Simulation summary

baddeleyite (ZrO<sub>2</sub>), (F<sub>i</sub>–N<sub>O</sub>) defect complex, charge -1, spin 1/2, on the O site with 3 Zr at a mean 2.09 Å, about C1 symmetry, nucleus: F with 1 N at 2.16 Å, 3 Zr at 2.23 to 2.54 Å and 3 O at 2.36 to 2.47 Å, part of the defect, 2.16 Å from the atom with the most spin by DFT-HSE06 (remark: this charge is never the stable one) -> site spin magnetisation (Voronoi-cell integration) 0.081 electrons, local s-channel spin population (PAW-sphere projection) 0.006 electrons, p-orbital spin population in the atom's PAW sphere 0.065 electrons
4H-SiC, (Si<sub>C</sub>–Mg<sub>Si</sub>) defect complex, 4H polytype, charge -1, spin 1/2, on the quasi-cubic site of C and the quasi-cubic site of Si, about C3v symmetry, nucleus: Si with 4 C at 1.90 to 1.91 Å, 3.26 Å from the atom with the most spin by DFT-HSE06 -> site spin magnetisation (Voronoi-cell integration) 0.006 electrons, local s-channel spin population (PAW-sphere projection) 0.003 electrons, p-orbital spin population in the atom's PAW sphere -0.001 electrons
diamond cubic Si, (Co<sub>i</sub>–Ga<sub>Si</sub>) defect complex, charge 0, spin 1, about C3v symmetry, nucleus: Ga with 4 Si at 2.35 to 2.45 Å and 1 Co at 2.43 Å, part of the defect, 2.43 Å from the atom with the most spin by DFT-HSE06 -> site spin magnetisation (Voronoi-cell integration) 0.047 electrons, local s-channel spin population (PAW-sphere projection) 0.001 electrons, p-orbital spin population in the atom's PAW sphere 0.043 electrons, d-projected spin magnetization within the atom's PAW sphere -0.005 electrons
zinc-blende GaAs (space group F-43m, cubic), (Ga<sub>As</sub>–B<sub>Ga</sub>) defect complex, charge +1, spin 1/2, about Cs symmetry, nucleus: Ga with 4 As at 2.45 to 2.48 Å, 6.08 Å from the atom with the most spin, mean of 2 alike by DD-PBE0 on HSE06 geometries (remark: probably depends on the cell's size) -> site spin magnetisation (Voronoi-cell integration) 0.014 electrons
theta-Al<sub>2</sub>O<sub>3</sub>, (Mg<sub>Al</sub>–Hf<sub>Al</sub>) defect complex, charge -1, spin 1/2, on the Al site with 6 O at a mean 1.93 Å and the Al site with 6 O at a mean 1.93 Å, about C1 symmetry, nucleus: Al with 6 O at 1.82 to 1.94 Å, 3.04 Å from the atom with the most spin by DFT-HSE06 -> site spin magnetisation (Voronoi-cell integration) 0.011 electrons, local s-channel spin population (PAW-sphere projection) 0.007 electrons, p-orbital spin population in the atom's PAW sphere 0.003 electrons, d-projected spin magnetization within the atom's PAW sphere 0.002 electrons
α-Ge, Zn<sub>i</sub> defect, at the measured lattice, charge +1, spin 1/2, about Td symmetry, nucleus: Ge with 4 Ge at 2.44 to 2.45 Å, 8.5 Å from the atom with the most spin, mean of 12 alike by PBEsol on HSE06 geometries (remark: probably depends on the cell's size) -> site spin magnetisation (Voronoi-cell integration) 0.004 electrons
baddeleyite-type HfO<sub>2</sub>, (Y<sub>Hf</sub>–Sc<sub>Hf</sub>) defect complex, charge -1, spin 1/2, about C1 symmetry, nucleus: Y with 7 O at 2.18 to 2.37 Å, part of the defect, 3.63 Å from the atom with the most spin by PBEsol on HSE06 geometries (remark: this charge is never the stable one) -> site spin magnetisation (Voronoi-cell integration) -0.001 electrons
HfZrO<sub>4</sub> (space group Pc, monoclinic), (H<sub>i</sub>–Sc<sub>Hf</sub>) defect complex, polar orthorhombic phase, Hf and Zr in alternate (001) planes, charge -1, spin 1/2, about C1 symmetry, nucleus: Zr with 7 O at 2.05 to 2.25 Å, 3.54 Å from the atom with the most spin by r2SCAN on HSE06 geometries (remark: this charge is never the stable one) -> site spin magnetisation (Voronoi-cell integration) 0.020 electrons